Calculated properties

At the r2SCAN+rVV10 level, tetragonal Cd₂PbSiAs₄ (space group I4̄, tetragonal) shows a heat of formation of -0.10 eV/atom.

According to r2SCAN+rVV10, the 119Sn Mössbauer spectrum of rhombohedral HgSn₂I₄ (space group R3̄m, rhombohedral) has a Sn Mössbauer shift δ (w.r.t. CaSnO₃ or SnO₂) of 4.04 mm/s, a quadrupole splitting ΔEQ of Sn of -0.05 mm/s, a zz component of the Sn electric-field-gradient tensor in its principal axis system of 0.63 ×10²¹ V/m² and a (Vxx − Vyy)/Vzz at the Sn site of 0.00.